Calculated properties

[PBEsol] Sc3Pt2Ga (Immm): near-Fermi-level density of states (DOS, window half-width ≈ 0.4 eV) = 0.563 states/eV per atom, highest phonon frequency at q = 0 for the cell used in the calculation = 315.0 cm^-1
[HSE06] ZrTi2O (Cmmm): near-Fermi-level density of states (DOS, window half-width ≈ 0.4 eV) = 0.400 states/eV per atom
[PBEsol] TaVIr6Al4 (I4/mmm): near-Fermi-level density of states (DOS, window half-width ≈ 0.4 eV) = 0.373 states/eV per atom, Hill shear modulus = 142.6 GPa, VRH-averaged elastic modulus E = 362.5 GPa, highest phonon frequency at q = 0 for the cell used in the calculation = 400.1 cm^-1, E_mix (ref. TaIr3Al2 and VIr3Al2, both P4/mmm) = -2.628 meV atom⁻¹, polycrystalline Poisson's ratio ν (Hill average) = 0.272
[optB88-vdW] Nb3CuAu2Zn6 (Cmmm): near-Fermi-level density of states (DOS, window half-width ≈ 0.4 eV) = 0.411 states/eV per atom
[r2SCAN] Ta2WAl9 (Fmmm): near-Fermi-level density of states (DOS, window half-width ≈ 0.4 eV) = 0.293 states/eV per atom
[optB86b-vdW] SnGe2SeTeS (Cm): near-Fermi-level density of states (DOS, window half-width ≈ 0.4 eV) = 0.083 states/eV per atom
[HSE06] Hf6Nb2MoIn3 (Cmmm): near-Fermi-level density of states (DOS, window half-width ≈ 0.4 eV) = 0.567 states/eV per atom
[PBEsol+D3(BJ)] SrAu2Al3 (P6/mmm): near-Fermi-level density of states (DOS, window half-width ≈ 0.4 eV) = 0.348 states/eV per atom
[SCAN] L10 MnPd (P4/mmm), -1.5% uniaxial strain along [110]: near-Fermi-level density of states (DOS, window half-width ≈ 0.4 eV) = 0.421 states/eV per atom, largest local spin magnetic moment μ_spin = 4.175 μ_B; vs experiment: unstrained MnPd (CuAuI type, P4/mmm): ordered moment = 4.4 μB (for Mn, 298 K, neutron diffraction)
[vdW-DF-cx] TaPd5 (P2/m): near-Fermi-level density of states (DOS, window half-width ≈ 0.4 eV) = 0.518 states/eV per atom
[TM] HfTaPt4 (Cmmm): near-Fermi-level density of states (DOS, window half-width ≈ 0.4 eV) = 0.395 states/eV per atom
[LDA] CaHfNb2B8 (Immm): near-Fermi-level density of states (DOS, window half-width ≈ 0.4 eV) = 0.157 states/eV per atom
[vdW-DF-cx] Ti2Co2NiAl (P2/m): near-Fermi-level density of states (DOS, window half-width ≈ 0.4 eV) = 0.872 states/eV per atom
[r2SCAN+SOC] Zr2TaRu6Sn3 (Cmmm): near-Fermi-level density of states (DOS, window half-width ≈ 0.4 eV) = 0.482 states/eV per atom
[HSE06] CaPt3Al2 (P6/mmm): near-Fermi-level density of states (DOS, window half-width ≈ 0.4 eV) = 0.209 states/eV per atom, highest phonon frequency at q = 0 for the cell used in the calculation = 393.3 cm^-1
[PBEsol] TiMnIr8 (P4/m): near-Fermi-level density of states (DOS, window half-width ≈ 0.4 eV) = 0.802 states/eV per atom, degree of spin polarisation around E_F = 6.95 %, Hill shear modulus = 199.3 GPa, VRH-averaged elastic modulus E = 495.8 GPa, highest phonon frequency at q = 0 for the cell used in the calculation = 263.5 cm^-1, largest local spin magnetic moment μ_spin = 2.629 μ_B
[r2SCAN+D3(BJ)] La3RhZn2 (P4/mmm): near-Fermi-level density of states (DOS, window half-width ≈ 0.4 eV) = 0.801 states/eV per atom
[HSE06] HfTa3Pd2Sb6 (Fmm2): near-Fermi-level density of states (DOS, window half-width ≈ 0.4 eV) = 0.468 states/eV per atom, E_mix (ref. Ta2PdSb3 and Hf2PdSb3, both P-4m2) = 9.666 meV atom⁻¹
[HSE06] Cd2TaAlB8 (P6/mmm), on the lattice of Mg2TaAlB8: near-Fermi-level density of states (DOS, window half-width ≈ 0.4 eV) = 0.142 states/eV per atom
[r2SCAN] Rh2CuAl9 (P-3m1): near-Fermi-level density of states (DOS, window half-width ≈ 0.4 eV) = 0.412 states/eV per atom
[PBEsol] Ga7NP3Bi3 (R3m): near-Fermi-level density of states (DOS, window half-width ≈ 0.4 eV) = 0.221 states/eV per atom
[r2SCAN+D3(BJ)-ATM] Ba4Pt2ZnCuSb4 (Imm2), -2% uniaxial strain along [001]: near-Fermi-level density of states (DOS, window half-width ≈ 0.4 eV) = 0.221 states/eV per atom, total energy per atom referenced to zero strain = 3.492 meV atom⁻¹, stress along the uniaxial loading direction (positive for tension) = -1.942 GPa
[PBEsol] CaPd2As2P2 (Immm): near-Fermi-level density of states (DOS, window half-width ≈ 0.4 eV) = 0.263 states/eV per atom, highest phonon frequency at q = 0 for the cell used in the calculation = 441.5 cm^-1
[r2SCAN-L] VGe2 (P6222): near-Fermi-level density of states (DOS, window half-width ≈ 0.4 eV) = 0.525 states/eV per atom